With hybrid DFT (HSE06), we obtain for an isolated sheet of PtSe2 (two monolayers stacked with a 180° twist, selenium above selenium) a VBM depth below vacuum of 5.85 eV.
Calculations on an isolated sheet of In2SeS (bilayer, 180° twist, S on top of In) with PBEsol+D3(BJ) (remark: doubtful) yield a VBM depth below vacuum of 5.70 eV.
Calculations on an isolated sheet of InS (2L, parallel orientation, S eclipsing S) with PBE+D3 yield a VBM depth below vacuum of 6.20 eV.
With HSE03, we obtain for an isolated sheet of WSeTe (bilayer, 180° twist, Se on top of W) (remark: doubtful) a VBM depth below vacuum of 4.23 eV.
With DFT-LDA, we obtain for an isolated sheet of ZrSSe (2L, parallel orientation, Se eclipsing Se) (remark: doubtful) a VBM depth below vacuum of 5.82 eV.
With PBE+D3, we obtain for an isolated sheet of BiSbSTe2 a VBM depth below vacuum of 5.15 eV.
With DFT (r2SCAN), we obtain for an isolated sheet of Bi2SeTe2 (two monolayers stacked with a 180° twist, tellurium above tellurium) (remark: doubtful) a VBM depth below vacuum of 5.95 eV.
With DFT-LDA, we obtain for an isolated sheet of InTe (bilayer, 180° twist, Te on top of In) a VBM depth below vacuum of 5.09 eV.
Calculations on a sheet of HfSeTe (two layers, parallel, Te over Hf) with vdW-DF2 (remark: doubtful) yield a VBM depth below vacuum of 5.33 eV.
Calculations on a sheet of BiSbSeTe2 (two layers, parallel, Te over Sb) with hybrid DFT (HSE06) (remark: doubtful) yield a VBM depth below vacuum of 5.02 eV.
With r²SCAN+D3(BJ), we obtain for an isolated sheet of SnS2 (bilayer, one layer rotated by 180°, S over deeper-lying S) a VBM depth below vacuum of 7.06 eV.
With PBE0@PBE, we obtain for an isolated sheet of InGaSeTe (remark: doubtful) a VBM depth below vacuum of 5.63 eV.
Calculations on an isolated sheet of InGaSSe with PBE+D3(BJ) yield a VBM depth below vacuum of 5.87 eV.
With LDA+U, we obtain for an isolated sheet of CoO2 (2L, parallel orientation, O eclipsing O) a VBM depth below vacuum of 8.54 eV.
Calculations on an isolated sheet of LuTlPI (bilayer, 180° twist, Tl on top of I) with vdW-DF-cx (remark: doubtful) yield a VBM depth below vacuum of 5.32 eV.
With r²SCAN+D3(BJ), we obtain for an isolated sheet of SnSe2 (two monolayers in the same orientation, selenium above tin) a VBM depth below vacuum of 6.31 eV.
With DFT-LDA, we obtain for an isolated sheet of MoS2 (untwisted bilayer, S facing a hollow of the other layer) (remark: doubtful) a VBM depth below vacuum of 5.53 eV.
With r²SCAN+D3(BJ), we obtain for an isolated sheet of GaSe a VBM depth below vacuum of 6.06 eV.
Calculations on an isolated sheet of MoTe2 (2L, parallel orientation, Te eclipsing Te) with rev-vdW-DF2 yield a VBM depth below vacuum of 5.08 eV.
With PBE+D3, we obtain for an isolated sheet of BiSbTe3 a VBM depth below vacuum of 5.13 eV.
Calculations on an isolated sheet of Bi2Se2Te (2L, parallel orientation, Se eclipsing Se) with PBE+D3(BJ) yield a VBM depth below vacuum of 5.63 eV.
With PBE+D3(BJ), we obtain for an isolated sheet of CdI2 (bilayer, one layer rotated by 180°, I over deeper-lying I) a VBM depth below vacuum of 6.25 eV.
With HSE03, we obtain for an isolated sheet of TiS2 a VBM depth below vacuum of 5.96 eV.
Calculations on an isolated sheet of CdBr2 (2L, parallel orientation, Br eclipsing Br) with rev-vdW-DF2 yield a VBM depth below vacuum of 7.35 eV.
Calculations on an isolated sheet of PbSb2Te4 (2L, parallel orientation, Te eclipsing Te) with HSEsol yield a VBM depth below vacuum of 5.25 eV.
With PBE+D3, we obtain for an isolated sheet of Sb2SeTe2 (bilayer, 180° twist, Te on top of Se) (remark: doubtful) a VBM depth below vacuum of 5.29 eV.
With PBEsol+D3(BJ)+SOC, we obtain for an isolated sheet of CuI (two monolayers in the same orientation, iodine above copper) a VBM depth below vacuum of 4.42 eV.
With hybrid DFT (HSE06), we obtain for a sheet of Zn2PI (remark: doubtful) a VBM depth below vacuum of 4.90 eV.
With HSE03, we obtain for a sheet of CdSc2Se4 a VBM depth below vacuum of 5.75 eV.
With PBE+D3(BJ), we obtain for an isolated sheet of InSe (double layer, 180° relative rotation, Se facing a hollow of the other layer) a VBM depth below vacuum of 5.60 eV.
Calculations on an isolated sheet of ScSbSe2Te with PBE+D3(BJ) (remark: doubtful) yield a VBM depth below vacuum of 4.61 eV.
Calculations on an isolated sheet of InGaO2 with r²SCAN+D3(BJ) (remark: doubtful) yield a VBM depth below vacuum of 7.67 eV.